When TiTa4Mo (C2/m) (-1.5% uniaxial strain along [100]) is calculated with r²SCAN+D3(BJ)-ATM+SOC, the near-Fermi-level density of states (DOS, window half-width ≈ 0.2 eV) is 1.204 states/eV per atom, the energy relative to the unstrained structure is 2.151 meV atom⁻¹ and the tension-positive uniaxial stress is -2.681 GPa. We ran WC on SnAl₂In (Fm3̄m) (in the unit cell of InGa₂Sn) (remark: doubtful) and found that its near-Fermi-level density of states (DOS, window half-width ≈ 0.2 eV) is 0.448 states/eV per atom and its average v_F is 12.00 10⁵ m/s. We ran PBEsol on HfScSb (P4/nmm) and found that its near-Fermi-level density of states (DOS, window half-width ≈ 0.2 eV) is 0.837 states/eV per atom, its intraband plasma frequency ω_p (isotropic average) is 3.510 eV, its free-carrier plasma energy in the ab plane is 4.049 eV, its intraband plasma frequency ω_p (E ∥ c) is 2.042 eV, its direction-averaged resistivity scaling figure of merit (ρ_0λ) is 14.53 10⁻¹⁶ Ω m² and its bulk resistivity × MFP, basal plane is 11.02 10⁻¹⁶ Ω m². We ran HISS on InFe₃ (Pm3̄m) and found that its near-Fermi-level density of states (DOS, window half-width ≈ 0.2 eV) is 0.651 states/eV per atom, its spin polarisation of the electronic states near the Fermi level is -64.65 % and its highest spin magnetic moment among all atomic sites is 3.118 μ_B. When Ta2WVC4 (Cmmm) is calculated with HSE06, the near-Fermi-level density of states (DOS, window half-width ≈ 0.2 eV) is 0.370 states/eV per atom. We ran r2SCAN on Tl₂VF₄ (I4/mmm) and found that its near-Fermi-level density of states (DOS, window half-width ≈ 0.2 eV) is 0.177 states/eV per atom, its spin polarisation of the electronic states near the Fermi level is 81.07 % and its highest spin magnetic moment among all atomic sites is 2.369 μ_B. When SnTi₃ (Pm3̄n) is calculated with WC, the near-Fermi-level density of states (DOS, window half-width ≈ 0.2 eV) is 1.648 states/eV per atom. We ran HSE06 on SnInCuMg (P3m1) and found that its near-Fermi-level density of states (DOS, window half-width ≈ 0.2 eV) is 0.220 states/eV per atom. When Co₃Si (P6₃/mmc) (uniaxially strained by +2.4% along [0001]) is calculated with HSE06, the near-Fermi-level density of states (DOS, window half-width ≈ 0.2 eV) is 0.492 states/eV per atom, the energy relative to the unstrained structure is 8.042 meV atom⁻¹ and the tension-positive uniaxial stress is 10.82 GPa. When GeTe3 (P4/mmm) is calculated with PBEsol (remark: doubtful), the near-Fermi-level density of states (DOS, window half-width ≈ 0.2 eV) is 0.408 states/eV per atom and the average v_F is 10.73 10⁵ m/s. When Al₃NiPtRh (P3m1) ((0001) in-plane biaxial strain of -1.5%) is calculated with BEEF-vdW, the near-Fermi-level density of states (DOS, window half-width ≈ 0.2 eV) is 0.519 states/eV per atom, the energy relative to the unstrained structure is 6.783 meV atom⁻¹ and the mean in-plane normal stress in the tension-positive convention is -5.261 GPa. When InNb₅ (P4/mmm) (+3.6% biaxial (001) strain at constant perpendicular cell length) is calculated with HSE06, the near-Fermi-level density of states (DOS, window half-width ≈ 0.2 eV) is 0.679 states/eV per atom, the energy relative to the unstrained structure is 54.81 meV atom⁻¹ and the mean in-plane normal stress in the tension-positive convention is 12.05 GPa. When AlLu₂CaO (P4/mmm) is calculated with LAK, the near-Fermi-level density of states (DOS, window half-width ≈ 0.2 eV) is 0.466 states/eV per atom. When NiNO₂F₆ (Cmmm) (at 1.5 gigapascals) is calculated with rVV10, the near-Fermi-level density of states (DOS, window half-width ≈ 0.2 eV) is 0.685 states/eV per atom, the spin polarisation of the electronic states near the Fermi level is -80.78 % and the highest spin magnetic moment among all atomic sites is 0.365 μ_B. We ran PBEsol on titanium monoselenide (TiSe) (P6₃/mmc) and found that its near-Fermi-level density of states (DOS, window half-width ≈ 0.2 eV) is 0.557 states/eV per atom and its average v_F is 2.488 10⁵ m/s. We ran optB86b-vdW on InAgAuCa (F4̄3m) and found that its near-Fermi-level density of states (DOS, window half-width ≈ 0.2 eV) is 0.409 states/eV per atom and its average v_F is 8.689 10⁵ m/s. When Mg₃Si₂ (P4/mbm) is calculated with r²SCAN+SOC, the near-Fermi-level density of states (DOS, window half-width ≈ 0.2 eV) is 0.249 states/eV per atom. We ran PBEsol on AlSrSi (Cmcm) (in the unit cell of CaAlSi) and found that its near-Fermi-level density of states (DOS, window half-width ≈ 0.2 eV) is 0.513 states/eV per atom, its intraband plasma frequency ω_p (isotropic average) is 4.237 eV and its direction-averaged resistivity scaling figure of merit (ρ_0λ) is 15.05 10⁻¹⁶ Ω m². When VHf₃C₄ (I4/mmm) (in the unit cell of Hf₃TaC₄) is calculated with PBEsol, the near-Fermi-level density of states (DOS, window half-width ≈ 0.2 eV) is 0.375 states/eV per atom. We ran PBEsol on Zr2InN (P63/mmc) (+1.5% biaxial strain in the (0001) plane, other dimensions held) and found that its near-Fermi-level density of states (DOS, window half-width ≈ 0.2 eV) is 0.437 states/eV per atom, its energy relative to the unstrained structure is 7.485 meV atom⁻¹ and its mean in-plane normal stress in the tension-positive convention is 4.506 GPa. We ran r2SCAN on TaNbSb2 (Pmm2) and found that its near-Fermi-level density of states (DOS, window half-width ≈ 0.2 eV) is 0.231 states/eV per atom. We ran LDA on AlZn₂MgCa (I4̄m2) ((001) in-plane biaxial strain of +1.5%) and found that its near-Fermi-level density of states (DOS, window half-width ≈ 0.2 eV) is 0.496 states/eV per atom. We ran HSE06 on Ag₄PtPd₄ (I4/mmm) (uniaxially strained by +2% along [001]) and found that its near-Fermi-level density of states (DOS, window half-width ≈ 0.2 eV) is 0.362 states/eV per atom, its energy relative to the unstrained structure is 1.419 meV atom⁻¹ and its tension-positive uniaxial stress is 1.244 GPa. When CuInLa₂Si₂ (P6̄m2) is calculated with HSE06, the near-Fermi-level density of states (DOS, window half-width ≈ 0.2 eV) is 0.449 states/eV per atom, the Hill shear modulus is 48.16 GPa, the modulus of elasticity (Hill average) is 119.2 GPa, the second-order elastic constant C11 is 157.7 GPa, the second-order elastic constant C12 is 64.14 GPa and the second-order elastic constant C13 is 39.05 GPa.